{"compound": "SnGe2Si3N8", "space_group": "Pm, #6", "system": "neutral N vacancy (site 5 of 8), supercell size: 28 atoms, reference: pure elements", "method": "DFT (PBEsol)", "remark": "doubtful", "energy of formation [eV]": 2.75}
{"compound": "Cs2Pb2Br3Cl3", "space_group": "Fmmm", "method": "DFT-LDA", "remark": "doubtful: it includes the strain energy of another functional's geometry", "enthalpy of mixing ΔH_mix from the Pm-3m end members CsPbBr3 and CsPbCl3 [meV/atom]": 1.881}